Compound  Symmetry  Case  Theory  Remark  Result
wurtzite ZnO  P63mc  N on O's site next to a vacancy of Zn, charge 0, spin 1/2, about C1 symmetry, nucleus: Zn with 3 O at 1.96 to 2.02 Å and 1 N at 1.99 Å, 1.99 Å from the atom with the most spin  r²SCAN on HSE06 geometries  this charge is never the stable one; the sign means little, as η is near 1  quadrupole coupling eQVzz/h of ⁶⁷Zn -16.7 MHz
ZnGaInO$_4$  #10  pair made of a Zn-on-Ga antisite defect and a Zn-on-Ga antisite defect, Ga and Zn ordered in rows, charge 0, spin 1, about C2h symmetry, nucleus: Zn with 5 O at 1.96 to 2.20 Å, 2.04 Å from the atom with the most spin, mean of 4 alike  DD-PBE0 on HSE06 geometries  -  quadrupole coupling eQVzz/h of ⁶⁷Zn 15.0 MHz; net spin on the atom (in its Voronoi cell) -0.001 electrons